We ran PET-OMAD-S (machine-learned potential) on rhombohedral Ir1 Ru3 Zr2 [R-3m, No. 166] (+0.75% biaxial strain in the (0001) plane) and found that its volume per atom is 16.3 Å³ per atom.

We ran GGA-PBEsol on tetragonal Au1 V1 Zr2 [P4/mmm, No. 123] and found that its lowest zone-center optical phonon frequency (negative if imaginary) is 109.1 1/cm.

In experiments on unstrained Cd1 Te1 (zincblende, F-43m), the electron mass is 0.11 m_e (300 K). We ran GGA-PBEsol on tetragonal Cd1 Te1 [P42/mnm, No. 136] (+3.38% shear strain between [001] and [110]) and found that its electron band mass is 0.07 m_e.

When CrMg2AuN [P4/mmm] is calculated with PET-OMat-S (machine-learned potential) (remark: not the ground state), the VRH shear modulus G is 52.90 GPa, the E_Hill is 131.3 GPa, the C11 is 136.0 GPa, the C12 is 19.16 GPa, the C13 is 71.96 GPa and the C33 is 229.7 GPa.